Calculated properties

Cr4ZnGaC2 (chromium zinc gallium carbide) [P-6m2, #187] was studied in r2SCAN meta-GGA, where its ħω_p equals 2.38 eV, its RMS Fermi velocity equals 3.00 ×10⁵ m/s, its ρ·λ equals 29.4 ×10⁻¹⁶ Ω m², its min. plasma freq. equals 0.99 eV, its plasma frequency along the direction where it is highest equals 2.83 eV and its ρ × λ (best axis) equals 21.3 ×10⁻¹⁶ Ω m².